amorphous indium gallium oxide with an atomic In:Ga ratio of 1:1, Ga atom (bonded to 5 O; 2.04 Å from the defect) at an O vacancy (charge +2; the missing O was bonded to 3 In and 1 Ga; nearest metals Ga at 2.0 Å, In at 2.3 Å, In at 2.5 Å, In at 2.7 Å and In at 3.3 Å); DFT (r2SCAN) (remark: not checked against measurements; a learned potential made the glass; without the cell's charged background, about 0.2 eV higher per unit of positive charge; with the core hole its sign may differ); initial-state Ga 1s binding-energy shift (relative to its element's mean in the defect-free film): -0.07 eV; initial-state Ga 1s binding-energy shift (relative to the same atom without the defect): 0.13 eV
a-In–Ga–Zn–O with cation ratio In:Ga:Zn = 5:1:3, O atom (bonded to 2 In, 1 Ga and 1 Zn; 2.93 Å from the defect) at interstitial H (charge -1; as a hydroxyl; nearest metals Zn at 2.3 Å, Zn at 2.6 Å, Zn at 2.6 Å, In at 2.7 Å and Ga at 3.0 Å); LAK on r²SCAN geometries (remark: such values missed their lab check; a learned potential made the glass; it may ionize in a larger cell; metals trap two of the electrons, and in HSE06 such forms are almost never as stable as charge +1; the sign means little, as η is near 1); quadrupole coupling C_Q of ¹⁷O: 1.57 MHz
gas-phase dissociative ionization e⁻ + Se(OH)(OiPr) → Se(OiPr) + OH⁺ + 2 e⁻; ωB97M-V//ωB97X-D3(BJ) (remark: not checked against measurements); thermochemical threshold energy at 0 K: 15.80 eV
a-In–Ga–Zn–O with cation ratio In:Ga:Zn = 1:1:4, O atom (bonded to 4 Zn; 3.64 Å from the defect) at an O vacancy holding one H (charge +1; as H on metal; the missing O was bonded to 4 Zn; nearest metals Zn at 2.1 Å, Zn at 2.3 Å, Zn at 2.4 Å, Zn at 2.6 Å and Zn at 3.3 Å); LAK on r²SCAN geometries (remark: such values missed their lab check; a learned potential made the glass; includes a lasting rearrangement of the glass); quadrupole coupling C_Q of ¹⁷O: 1.14 MHz
methylated amorphous SiO2 (a model of SiOCH), with 2.8 Si-CH3 and 1.4 OH per nm², reaction OH* + EtSH → SEt* + H2O (EtSH = ethanethiol), 1.45 nm² cell; ωB97M-V//r²SCAN+rVV10 (remark: not checked against measurements; one patch of a glass that a learned potential made; the slab may have a lower form); reaction energy (from the separated reactants to the adsorbed products): 0.03 eV; reaction energy (from the separated reactants to the separated products): 0.36 eV; desorption energy of the gaseous product: 0.33 eV
MgO (Fm-3m), Co on Mg's site, neutral, 3 unpaired electrons, 1e20 defects/cm³; r²SCAN + T-matrix and Boltzmann transport (remark: this method missed its lab check; leaves out scattering by the defect's spin or reorientation); lattice thermal conductivity at 300 K (with only the defect's mass change): 46.5 W/(m K); lattice thermal conductivity at 300 K (with only the defect's force-constant change): 52.7 W/(m K)
a-In–Ga–Zn–O with cation ratio In:Ga:Zn = 3:2:1, O atom (neighbours Ga at 1.83 Å (which has 4 O), Zn at 1.86 Å (4 O), In at 2.17 Å (6 O); 2.95 Å from the defect) at an O vacancy (charge 0; the missing O was bonded to 2 In and 1 Zn; nearest metals In at 1.6 Å, In at 2.3 Å, Ga at 2.8 Å, Zn at 2.9 Å and Ga at 3.4 Å); r²SCAN ΔSCF (remark: not checked against measurements; a learned potential made the glass); core-level O 1s binding-energy shift (relative to its element's mean in the defect-free film): 0.02 eV
gaseous RhOCl⁺, doublet, cation of: chlorooxorhodium; ωB97M-V//ωB97X-D3(BJ) (remark: a ground state's spin is unsure); electronic energy of the quartet relative to the doublet: 0.12 eV
elementary step *Al(acac) → *Al + *acac over Mo(321), acac: acetylacetonate; rev-vdW-DF2 (remark: the saddle has no imaginary mode on a rigid slab; DFT didn't follow the whole path); Al-O distance in the transition state (breaking bond): 2.03 Å; net Bader charge on the adsorbate in the transition state: -0.88 e; zero-point correction to the forward barrier: -0.07 eV
single gas-phase pair of neutral Si and Rh atoms, energetically lowest electronic state obtained; scalar-relativistic r²SCAN; highest occupied orbital energy (0.2 Å apart): -5.60 eV; highest occupied orbital energy (0.25 Å apart): -5.76 eV; highest occupied orbital energy (0.3 Å apart): -5.82 eV; highest occupied orbital energy (0.35 Å apart): -5.27 eV; highest occupied orbital energy (0.4 Å apart): -5.22 eV; highest occupied orbital energy (0.45 Å apart): -5.25 eV
AsNiTa (#62), r2SCAN cell and atomic positions, with c > a > b; LAK + Boltzmann transport with a constant mean free path (remark: the same calculation in r2SCAN missed its lab check); apparent carrier density from the size of the mean Hall coefficient at 295 K: 0.250 ×10²² cm⁻³; Hall mobility at 295 K per nm of mean free path: 5.09 cm²/(V s)
Mo3Si (Pm-3n), interstitial B; PBEsol + defect scattering theory (remark: not checked against measurements); residual resistivity in the dilute limit: 14.1 μΩ cm per at.%
single gas-phase pair of neutral O and Mn atoms, lowest-energy state found, with respect to the isolated atoms; scalar-relativistic Hartree-Fock (remark: not checked against measurements); interaction energy (0.9 Å apart): 42.00 eV; interaction energy (1 Å apart): 26.47 eV; interaction energy (1.1 Å apart): 16.12 eV; interaction energy (1.2 Å apart): 9.172 eV; interaction energy (1.3 Å apart): 4.831 eV; interaction energy (1.4 Å apart): 2.201 eV
4-formula-unit SrTiO<sub>3</sub> perovskite supercell with 1 Ba substituted for Sr, (111) film clamped to the lattice of SrRuO3, space group Pm; DFT-PBEsol (remark: not checked against measurements; for one orientation of the dopants); strain energy relative to the stress-free cell: 2.1 meV per formula unit; mean in-plane stress (positive if tensile): -1.4 GPa; imposed biaxial strain (positive if tensile): -0.45 %
amorphous Si<sub>3</sub>N<sub>4</sub> with surface densities of 4.3 NH<sub>2</sub> and 4.3 NH per nm², ethanol adsorbed, slab cell with a surface area of 1.16 nm²; rev-vdW-DF2//r²SCAN+rVV10 (remark: not checked against measurements; one patch of a glass that a learned potential made; the slab has a lower form); molecular adsorption energy (negative if bound): -0.81 eV
unimolecular gas-phase decomposition of ScCl<sub>2</sub>(NCO) to ScCl<sub>2</sub> + NCO; ωB97M-V//ωB97X-D3(BJ) (remark: not checked against measurements; unsure, as CCSD(T) disagrees); bond dissociation energy at 0 K: 5.13 eV